periclase (magnesium monoxide), Pd_Mg defect, charge +1, spin 1/2, about D4h symmetry, nucleus: Pd with 6 O at 2.05 to 2.21 Å, part of the defect and with the most spin by r²SCAN on HSE06 geometries (remark: transition-metal guests' couplings missed their lab check; the orbital term is left out, and may be large) => dipolar ¹⁰⁵Pd hyperfine coupling constant T (A∥ = A_iso + 2T) -34.1 MHz